Simulation summary

With DFT-PBEsol, we obtain for a NiCuAl(110) slab (No. 107) (8.2 Å film) a DOS within ~0.2 eV of EF of 0.482 states/eV per atom.
Calculations on the (110) surface of Ti2CrIr (Fm-3m) (8.6 Å film) with DFT (r2SCAN) yield a net spin moment of 0.55 μ_B/atom.
Calculations on zirconium at the hafnium position (site 2 of 2) in ordered Hf0.75Ti0.25N (No. 65) (16.7% Zr) with N12 yield a DOS within ~0.4 eV of EF of 0.369 states/eV per atom.
With HSE12s, we obtain for a Co2WSi2(100) slab (No. 139) (5.3 Å film) (remark: doubtful: it includes the strain energy of another functional's geometry) a γ_surf of 2.68 J m⁻².
Calculations on InGa2Al3Sb6 (No. 8) with BLYP yield a calculated widest band gap in the vicinity of the Fermi level of 0.327 eV and a calculated occupied-unoccupied gap of 0.327 eV.
With HSE06@PBE, we obtain for a Li2SiO3(110) slab (No. 36) (9.3 Å film) a calculated smallest direct gap of 5.885 eV.
With DFT (r2SCAN), we obtain for the (100) surface of BaInP (Pnma) (7.6 Å film) a γ_surf of 0.77 J m⁻².
With HSEsol, we obtain for a Cs2CaClI3(010) slab (No. 71) (9.1 Å film) a calculated band gap of 4.41 eV.
With SG4, we obtain for a 2D sheet of TiSnSSe3 (No. 8) (1 layer) (remark: doubtful) a vacuum work function of 5.65 eV.
Calculations on a SrMg2Pt(001) slab (No. 63) (4.1 Å film) with DFT-PBEsol yield a vacuum work function of 3.21 eV.
With r²SCAN+SOC, we obtain for aluminum at the tin position in CuSnBi (No. 216) (1 in 8) (remark: doubtful) an energy of substitution of 0.01 eV.
Calculations on ordered HfAl0.5Ga2.5 (No. 65) with DFT-PBEsol yield a reflectance (589 nm) of 57.45 %, a n at 589 nm of 5.577, an imaginary refractive index (589 nm) of 3.027, a n at 193 nm of 1.002 and an imaginary refractive index (193 nm) of 2.829.
Calculations on a Pd2Ag2Al(110) slab (No. 139) (4.1 Å film) with HSEsol yield a calculated band gap of 0.00 eV.
Calculations on an Ir2In3(0001) slab (No. 164) (5.5 Å film) with WC (remark: doubtful: it includes the strain energy of another functional's geometry) yield a γ_surf of 1.16 J m⁻².
Calculations on a neutral ruthenium antisite on the silicon site in RuCo3Si8 (No. 69) (24-atom cell, from the pure elements) with PET-OMat-S (machine-learned potential) yield an E_f of 0.78 eV.
Calculations on Bi substituting for Ti in A15 Ti3Ir (Pm-3n) (1 in 24) with TM yield a DOS within ~0.4 eV of EF of 1.252 states/eV per atom.
Calculations on a neutral Sn vacancy in Ag7Sn (Fm-3m) (32-atom cell) with DFT (r2SCAN) yield an average outward relaxation of the first-neighbor shell around the defect of -0.078 Å and a maximum atomic displacement in the host lattice of 0.078 Å.
Calculations on Y6Ag4AlGa (I4/mmm) with r²SCAN+rVV10 yield a DOS within ~0.4 eV of EF of 0.623 states/eV per atom and a mixing enthalpy with respect to P4/mmm Y3Ag2Al and P4/mmm Y3Ag2Ga of 3.523 meV per atom.
With DFT-PBEsol, we obtain for thallium at the tin position in La5Sn2O12 (No. 12) (1 in 4) a DOS within ~0.4 eV of EF of 0.907 states/eV per atom.
Calculations on nickel at the tantalum position (site 2 of 2) in 4H(b)-TaSe2 (1 in 12) with rVV10 (remark: doubtful) yield an energy of substitution of 2.47 eV.
Calculations on Zr3Rh2PdAl3 (No. 189) with MACE-MPA-0 (machine-learned potential) yield a bulk elastic modulus of 146 GPa.
With DFT (r2SCAN), we obtain for Ti2TaSi6 (No. 21) a volume per atom of 14.1 Å³/atom.
Calculations on tungsten at the hafnium position in ScHf2B6 (No. 162) (1 in 12) with DFT (r2SCAN) (remark: doubtful) yield a reflectance (589 nm) of 45.93 % and an imaginary refractive index (589 nm) of 2.266.
With HISS, we obtain for the (110) surface of Cu2SnSSe2 (Cmc21) (17.6 Å film) an ionization potential of 6.04 eV.
With r²SCAN+D4, we obtain for a 2D sheet of SiSe (No. 36) (2 layers) a CBM effective mass of 0.32 m_0.
Calculations on zinc at the aluminum position in Cr3Si-type Mo3Al (1 in 8) with hybrid DFT (HSE06) yield an energy of substitution of 1.12 eV.
Calculations on Zr8C5N3 (No. 166) with DFT (r2SCAN) yield a lattice parameter a of 6.599 Å and a unit-cell parameter c of 16.16 Å.
Calculations on the (110) surface of Heusler NbNi2Ga (Fm-3m) (8.4 Å film) with MS1 yield a vacuum work function of 4.29 eV.
Calculations on nickel at the germanium position (site 1 of 2) in Y8Ge5Te (No. 82) (1 in 10) with HSE12 yield a DOS within ~0.4 eV of EF of 0.434 states/eV per atom.
With rVV10, we obtain for a 2D sheet of Ta2CrSe6 (No. 12) (1 layer) a cleavage energy of 0.41 J m⁻².
With PET-OMat-S (machine-learned potential), we obtain for Sc2Mo2C3 (No. 12) an enthalpy of formation of -0.50 eV atom⁻¹.
Calculations on CoAg2Al2 (R3m) with DFT (r2SCAN) yield a net spin moment of 0.32 μ_B/atom.